formula	space group	system	theory	result	experiment
monoclinic Ga8O11	#12	-	DFT (r2SCAN)	density 5.88 g/cm^3; atomisation energy per atom 4.82 eV atom⁻¹; DOS at the Fermi level 0.02 per eV per atom	-
cubic Sr2CrWO6	#225	-	DFT (r2SCAN)	density 7.02 g/cm^3; atomisation energy per atom 6.03 eV atom⁻¹; DOS at the Fermi level 0.16 per eV per atom	-
Rb3LiSn4	P21	-	DFT (r2SCAN)	density 3.65 g/cm^3; signed distance to the hull of all other phases (positive above) 9 meV per atom; atomisation energy per atom 2.48 eV atom⁻¹	-
cubic CsRaBiThO6	#216	-	DFT (r2SCAN)	density 8.57 g/cm^3; signed distance to the hull of all other phases (positive above) 8 meV per atom; atomisation energy per atom 5.21 eV atom⁻¹	-
orthorhombic uranium trioxide	#62	spin-unpolarized	DFT (r2SCAN)	density 8.50 g/cm^3; atomisation energy per atom 6.71 eV atom⁻¹	UO3 (phase not stated): density = 7.3 g/cm³
KClO4	P-4	-	DFT (PBE)	density 2.25 g/cm^3; signed distance to the hull of all other phases (positive above) 49 meV per atom; atomisation energy per atom 3.08 eV atom⁻¹	KClO4 (Pnma): density = 2.524 g/cm³ (284 K)
scacchite (manganese(II) chloride)	-	-	r²SCAN+U	density 2.88 g/cm^3; signed distance to the hull of all other phases (positive above) -342 meV per atom	density = 2.977 g/cm³ (scacchite, 298 K, specific gravity)
Cs2Te	Cmcm	-	DFT (r2SCAN)	density 3.89 g/cm^3; signed distance to the hull of all other phases (positive above) 93 meV per atom; atomisation energy per atom 2.36 eV atom⁻¹	Cs2Te (Pnma): density = 4.3 g/cm³ (pycnometric)
orthorhombic K4PtSe5	#25	-	r²SCAN+rVV10	density 4.52 g/cm^3; signed distance to the hull of all other phases (positive above) 31 meV per atom; atomisation energy per atom 3.31 eV atom⁻¹	-
HfTiMo	Imma	-	DFT (PBE)	density 9.77 g/cm^3; signed distance to the hull of all other phases (positive above) 2 meV per atom; atomisation energy per atom 6.08 eV atom⁻¹; DOS at the Fermi level 1.42 per eV per atom	-
cubic LiMgMn6O8	#225	-	DFT (r2SCAN)	density 4.98 g/cm^3; atomisation energy per atom 4.91 eV atom⁻¹; DOS at the Fermi level 0.20 per eV per atom	-
hexagonal NaAuTe	#194	-	DFT (PBE)	density 6.92 g/cm^3; signed distance to the hull of all other phases (positive above) 1 meV per atom; atomisation energy per atom 2.72 eV atom⁻¹; DOS at the Fermi level 0.041 per eV per atom	-
monoclinic Bi3O3(OH)S	#11	-	r²SCAN+rVV10	density 8.78 g/cm^3; signed distance to the hull of all other phases (positive above) 5 meV per atom; atomisation energy per atom 3.88 eV atom⁻¹	-
hexagonal Zr6RuCdZn	#174	-	DFT (r2SCAN)	density 7.28 g/cm^3; atomisation energy per atom 4.99 eV atom⁻¹; DOS at the Fermi level 1.15 per eV per atom	-
rhombohedral KDyO2	#166	-	hybrid DFT (HSE06)	density 6.04 g/cm^3; signed distance to the hull of all other phases (positive above) -137 meV per atom	density = 5.95 g/cm³ (α-NaFeO2 type, powder, directly measured, not X-ray density)
monoclinic Ti4VO5	#12	spin-unpolarized	DFT (r2SCAN)	density 5.11 g/cm^3; atomisation energy per atom 6.41 eV atom⁻¹; DOS at the Fermi level 0.36 per eV per atom	-
CaCoRh2B2	Cmmm	-	DFT (r2SCAN)	density 7.41 g/cm^3; signed distance to the hull of all other phases (positive above) 55 meV per atom; atomisation energy per atom 5.54 eV atom⁻¹; DOS at the Fermi level 0.29 per eV per atom	-
tetragonal UNSe	#129	-	r²SCAN+rVV10	density 10.72 g/cm^3; signed distance to the hull of all other phases (positive above) -109 meV per atom; atomisation energy per atom 6.18 eV atom⁻¹; DOS at the Fermi level 0.55 per eV per atom	-
cubic CsPdInF6	#216	-	DFT (r2SCAN)	density 4.92 g/cm^3; signed distance to the hull of all other phases (positive above) 72 meV per atom; atomisation energy per atom 3.76 eV atom⁻¹	-
RbPbYF6	P-6	-	DFT (r2SCAN)	density 6.16 g/cm^3; atomisation energy per atom 4.95 eV atom⁻¹	-
orthorhombic ordered Na2ZnSn0.5Ge0.5	#59	-	r²SCAN+rVV10	density 3.55 g/cm^3; signed distance to the hull of all other phases (positive above) 19 meV per atom; atomisation energy per atom 2.11 eV atom⁻¹; DOS at the Fermi level 0.09 per eV per atom	-
hexagonal LiNi2ZnB2	#180	-	DFT (r2SCAN)	density 5.82 g/cm^3; atomisation energy per atom 4.39 eV atom⁻¹; DOS at the Fermi level 0.305 per eV per atom	-
orthorhombic ZrRhSn	#62	-	DFT (r2SCAN)	density 8.95 g/cm^3; signed distance to the hull of all other phases (positive above) 83 meV per atom; atomisation energy per atom 5.55 eV atom⁻¹; DOS at the Fermi level 0.55 per eV per atom	-
KCo2S2	I4/mmm	-	DFT (PBE)	density 4.13 g/cm^3; signed distance to the hull of all other phases (positive above) 4 meV per atom; atomisation energy per atom 4.03 eV atom⁻¹; DOS at the Fermi level 0.79 per eV per atom	-